non-crystalline In-Ga oxide of metal composition In:Ga = 1:2, O atom (bonded to 2 In and 1 Ga; 2.41 Å from the defect) at an O vacancy (charge +2; the missing O was bonded to 2 In and 2 Ga; nearest metals In at 2.0 Å, Ga at 2.3 Å, Ga at 2.4 Å, In at 2.5 Å and In at 3.5 Å) / HSE06 on r2SCAN geometries (remark: such values missed their lab check; a learned potential made the glass; the sign means little, as η is near 1) / quadrupole coupling C_Q of ¹⁷O 5.52 MHz